Calculated properties

MgHg2ZnTe4 (space group I-42m), temperature: 600, bands: hse06, carriers: holes, doping: 19 by phonons at Γ and the response to a field (r2SCAN+rVV10) -> static relative permittivity supplied to AMSET 14.6, effective polar phonon energy 12 meV